{"compound": "InGaZnO4 with an amorphous structure", "system": "Ga atom (bonded to 4 O; to 5 O without the defect; 2.88 Å from the defect) at interstitial H (charge -1; as a hydroxyl; nearest metals Zn at 2.2 Å, Zn at 2.4 Å, In at 2.8 Å, Ga at 2.9 Å and Zn at 3.1 Å)", "method": "r2SCAN", "remark": "not checked against measurements; a learned potential made the glass; metals trap two of the electrons, and in HSE06 such forms are almost never as stable as charge +1; includes a lasting rearrangement of the glass; without the cell's charged background, about 0.2 eV higher per unit of positive charge; with the core hole its sign may differ", "initial-state Ga 1s binding-energy shift (relative to its element's mean in the defect-free film) [eV]": 0.23, "initial-state Ga 1s binding-energy shift (relative to the same atom without the defect) [eV]": 0.54}
{"compound": "amorphous In-Ga-Zn-O (In:Ga:Zn = 1:3:6)", "system": "O atom (bonded to 1 In and 3 Zn; 3.49 Å from the defect) at an O vacancy (charge 0; the missing O was bonded to 2 Ga and 2 Zn; nearest metals Ga at 1.4 Å, Ga at 1.6 Å, Zn at 2.1 Å, Zn at 2.5 Å and Zn at 3.3 Å)", "method": "r2SCAN", "remark": "such values missed their lab check; a learned potential made the glass", "quadrupole coupling C_Q of ¹⁷O [MHz]": 2.32, "field-gradient asymmetry η": 0.86}
{"compound": "hydroxylated monoclinic HfO2(-111), with 2.3 terminal OH, 2.3 bridging OH and 2.3 H2O per nm²", "system": "etch step *Hf + *OH + HF(g) + H2O(g) → *Hf-F + H2O(g) + H2O(g) (HF turning OH into H2O, with H2O as the proton's relay), 1.31 nm² cell", "method": "rev-vdW-DF2//r2SCAN+rVV10", "remark": "not checked against measurements; a better way to the gas may need less; no saddle was found; the barrier from the intact adsorbed state is unknown", "overall barrier (largest rise from any state to a later one, desorption included) [eV]": 1.71}
{"compound": "decomposition of surface-bound CHOH to surface-bound COH and hydrogen adatom on Cu(111)", "method": "rev-vdW-DF2", "C-H distance in the transition state (breaking bond) [Å]": 1.65, "magnitude of the transition state's imaginary frequency (rigid slab) [cm-1]": 345, "net Bader charge on the adsorbate in the transition state [e]": -0.45, "zero-point correction to the forward barrier [eV]": -0.20}
{"compound": "H2O impurity (one molecule, intact or as two OH) in amorphous 4:1:1 In-Ga-Zn oxide", "system": "at a site beside a void where it rests at charge 0 as two hydroxyls, with O bonded to Ga at 2.04 Å, In at 2.34 Å, In at 2.38 Å, and O bonded to In at 2.21 Å, In at 2.24 Å, In at 2.28 Å", "method": "r2SCAN", "remark": "a learned potential made the glass; not checked against measurements, and a related check on crystals missed; one site in one model", "energy as two hydroxyls less that as the whole molecule [eV]": -0.91}
{"compound": "amorphous In-Ga-Zn-O (In:Ga:Zn = 5:1:6)", "system": "O atom (bonded to 2 In and 1 Ga; 3.01 Å from the defect) at an O vacancy holding two H (charge 0; as two H on metals; the missing O was bonded to 1 In, 1 Ga and 1 Zn; nearest metals Zn at 1.9 Å, Ga at 1.9 Å, In at 2.3 Å, Zn at 3.4 Å and Zn at 3.5 Å)", "method": "r2SCAN", "remark": "such values missed their lab check; a learned potential made the glass", "quadrupole coupling C_Q of ¹⁷O [MHz]": -4.40, "field-gradient asymmetry η": 0.89}
{"compound": "the gas-phase dissociative electron attachment e⁻ + BCl3(OMe2) → BCl3⁻ + Me2O", "method": "r2SCAN-D4//ωB97X-D3(BJ)", "remark": "not checked against measurements", "thermochemical threshold energy at 0 K [eV]": -0.20}
{"compound": "gas-phase electron-impact dissociative ionization CoOBr2 + e⁻ → Br⁺ + CoOBr + 2e⁻", "method": "B2GP-PLYP-D3(BJ)//ωB97X-D3(BJ)", "remark": "not checked against measurements; the double hybrid and the other functionals disagree", "thermochemical threshold energy at 0 K [eV]": 12.02}